Calculated properties

At the PBE+D3(BJ) level, W2Mo2S3Se5 (P3m1) (-2% biaxial strain in the (0001) plane) shows a conduction-band effective mass of 0.49 m_e.
According to LDA, ScIn3O6 (R3) (on the lattice of In3GaO6) has a conduction-band effective mass of 0.28 m_e.
According to GGA-PBE, ordered ZnSe0.75Te0.25 (Cm) has a conduction-band effective mass of 0.10 m_e.
At the PBE+D3(BJ) level, Bi2Sc2Se3Te3 (Cm) shows a conduction-band effective mass of 0.43 m_e.
According to GGA-PBE, ordered CdS0.6Se0.4 (Cm) has a conduction-band effective mass of 0.09 m_e.
At the GGA-PBE level, ordered Ge0.5Si2.5N4 (Pm) (-4.5% biaxial strain in the (001) plane) shows a conduction-band effective mass of 0.79 m_e.
According to GGA-PBEsol, MgHg3Zn4S8 (Pm) (+1.5% uniaxial strain along [100]) has a conduction-band effective mass of 0.11 m_e.
According to GGA-PBEsol, Pb4Zr2Sb2O13 (Imm2) (-3.6% uniaxial strain along [100], other dimensions held) has a conduction-band effective mass of 0.34 m_e.
At the r²SCAN level, AlB2N3 (Cmc21) (at 4 GPa) shows a conduction-band effective mass of 0.84 m_e.
According to r2SCAN+rVV10, PbSe2O5 (P21/c) (-1.5% uniaxial strain along [010]) has a conduction-band effective mass of 1.64 m_e.
According to r2SCAN+D3(BJ), ordered Ge0.25Si0.75O2 (P3) has a conduction-band effective mass of 0.62 m_e.
According to GLLB-SC, ordered Ge0.5Sn0.5O2 (Pmn2_1) has a conduction-band effective mass of 0.25 m_e.
At the GGA-PBEsol level, Pb2TiHfO6 (P4/mmm) (remark: doubtful) shows a conduction-band effective mass of 0.73 m_e.
In experiments on unstrained Sb2Se3 (Pnma), the electron mass is 2.2 m_e. According to LDA, Sb2Se3 (Pnma) (+2% biaxial strain in the (100) plane, other dimensions held) (remark: doubtful) has a conduction-band effective mass of 0.31 m_e.
At the GGA-PBE level, ordered Cd0.25Zn0.75O (Amm2) (+0.5% biaxial strain in the (001) plane) (remark: doubtful: the gap is so narrow that the bands may be inverted) shows a conduction-band effective mass of 0.06 m_e.
At the GGA-PBEsol level, B6N5P (R3) (-3.6% biaxial strain in the (0001) plane, other dimensions held) shows a conduction-band effective mass of 0.39 m_e.
At the GGA-PBE level, InGa5N6 (Cm) (+1% biaxial strain in the (001) plane) shows a conduction-band effective mass of 0.11 m_e.
According to LDA, GeBi3SbTe7 (P3m1) (+2.4% uniaxial strain along [11-20], other dimensions held) (remark: doubtful: the gap is so narrow that the bands may be inverted) has a conduction-band effective mass of 0.10 m_e.
According to GGA-PBEsol, Pb2TiSnO6 (P4mm) (remark: doubtful) has a conduction-band effective mass of 0.77 m_e.
At the rev-vdW-DF2 level, WMo3S3Te5 (Pm) (at 1 GPa) (remark: doubtful) shows a conduction-band effective mass of 0.58 m_e.
According to GFN1-xTB (tight binding), GeC (P3m1) (-3% biaxial strain in the (0001) plane) has a conduction-band effective mass of 0.35 m_e.
At the WC level, HfO2 (Pca21) (+2.4% biaxial strain in the (010) plane, other dimensions held) shows a conduction-band effective mass of 1.84 m_e.
At the GGA-PBEsol level, Sc2Ga2AlN5 (R3m) (on the lattice of Sc2In2AlN5) shows a conduction-band effective mass of 0.32 m_e.
According to r²SCAN, KAlTi2O6 (Amm2) (on the lattice of KAlZr2O6) has a conduction-band effective mass of 2.10 m_e.
According to GGA-PBE, a 2D sheet of Ge5SiP6 (+4.8% biaxial strain in its plane) (remark: doubtful) has a conduction-band effective mass of 0.26 m_e.
According to PBE+D3(BJ), SrCa3Zn2P4 (Amm2) (remark: doubtful: the gap is so narrow that the bands may be inverted) has a conduction-band effective mass of 0.51 m_e.
At the LDA level, La2Ag2Zr3O10 (I4/mmm) shows a conduction-band effective mass of 0.62 m_e.
According to BLYP, SnSi2O6 (C222) has a conduction-band effective mass of 0.74 m_e.
According to optB88-vdW, YLuAl2O6 (P-3m1) has a conduction-band effective mass of 0.39 m_e.
According to RPBE, PbZrO3 (Amm2) has a conduction-band effective mass of 0.36 m_e.
According to LDA, a 2D sheet of InGe2SbS5 (+1.2% biaxial strain in its plane) has a conduction-band effective mass of 0.23 m_e.
According to GLLB-SC, As2O3 (Fdd2) (remark: doubtful) has a conduction-band effective mass of 1.35 m_e.